formula & system & functional & remark & solute segregation energy, referenced to a substitutional site in bulk RhAl (negative values favour segregation) [eV] \\
\hline
Cl→Rh substitution (Cl in place of Rh) at the Σ3 (112)[1-10] symmetric tilt GB in CsCl-structure RhAl & solute at the Rh site with the most free volume, 1 atom per 0.87 nm² & r²SCAN & not checked against measurements & -0.34 \\